First-principles data

At the HSE06 on r2SCAN geometries level, an O atom (bonded to 1 In, 1 Ga and 1 Zn; 2.77 Å from the defect) at an O vacancy holding one H (charge +1; as H on metal; the missing O was bonded to 1 Ga and 2 Zn; nearest metals Ga at 1.7 Å, Zn at 2.2 Å, Zn at 2.3 Å, Ga at 3.2 Å and Ga at 3.4 Å) in InGaZnO<sub>4</sub> in the amorphous phase (remark: such values missed their lab check; a learned potential made the glass) shows a ¹⁷O quadrupolar coupling constant C_Q of 5.48 MHz.